First-principles data

Formula, Space group, Case, Functional, Remark, Log10 of the diffusivity in m²/s (100 °C), Log10 of the diffusivity in m²/s (400 °C), Log10 of the diffusivity in m²/s (800 °C), Activation energy of diffusion (Arrhenius slope at 400 °C) [eV], Log10 of the diffusion prefactor D0 in m²/s (400 °C)
Nb2N, P-31m, "C migration by the interstitial mechanism, at rest C takes a site of N and pushes that atom out, in the slowest direction, along [001]", r²SCAN+rVV10 + harmonic transition-state theory on rescaled r²SCAN geometries and vibrations, "not checked against measurements; the lowest interstitial has a host atom off its site, which may take a high barrier to reach; in the undisturbed crystal it would dissolve less, bind to vacancies more strongly and perhaps move faster; reaching this path from the most stable site may cost more", -52.8, -31.9, -22.3, 3.47, -5.9